Calculated properties

Calculations on the (001) surface of cadmium tin oxide (CdSnO2) (P2_1/m, No. 11) (t_film = 15.3 Å) with HSE yield a calculated band gap of 1.77 eV.

Calculations on Ca3Au9Sn2 (C2/m) with r²SCAN+SOC yield a calculated band gap of 0.00 eV.

With HSE, we obtain for the (10-10) surface of Zr3RhGa5 (P-62m) (11.4 Å film) a calculated band gap of 0.00 eV.

Calculations on scandium manganese silicide (ScMnSi) (Pnma, No. 62) with HSE yield a calculated band gap of 0.00 eV.

Experiment gives bulk InSn (phase not stated) a band gap of 0 eV (a metal, no gap). Calculations on an intermetallic InSn(001) slab (Pmmn, No. 59) (t_film = 20.1 Å) with HISS yield a calculated band gap of 0.00 eV.

Calculations on Mg2Hg2Pb3GeAs8 (C2, No. 5) with HSE yield a calculated band gap of 0.00 eV.

With DD-PBE0, we obtain for TlSeO2F (P2_1/m, No. 11) a calculated band gap of 5.75 eV.

Calculations on rubidium lithium yttrium chloride (RbLi2YCl6) (R-3, No. 148) with HSE yield a calculated band gap of 6.75 eV.

Calculations on a two-dimensional structure of titanium dichloride (Fmm2, No. 42) (1 ML) with MS1 yield a calculated band gap of 1.05 eV.

With GGA-PBEsol, we obtain for an intermetallic La3RhAg2In3(10-10) slab (P-62m, No. 189) (t_film = 19.5 Å) a calculated band gap of 0.00 eV.

With TASK, we obtain for zinc perrhenate (P-3m1, No. 164) a calculated band gap of 4.65 eV.

Calculations on an intermetallic HfNi3Zn2(10-10) slab (P-3m1, No. 164) (t_film = 10.8 Å) with BLYP yield a calculated band gap of 0.00 eV.

Calculations on the (001) surface of calcium rhodium fluoride (Ca2RhF8) (C2/m, No. 12) (t_film = 12.7 Å) with HSE yield a calculated band gap of 1.92 eV.

With HSE03, we obtain for a two-dimensional structure of NiNb2S4Se2 (C2/m, No. 12) (1 ML) a calculated band gap of 0.00 eV.

With HSE, we obtain for In5NAs3Sb (R3m) a calculated band gap of 0.00 eV.

With HSE, we obtain for zircon-type scandium arsenate a calculated band gap of 5.97 eV.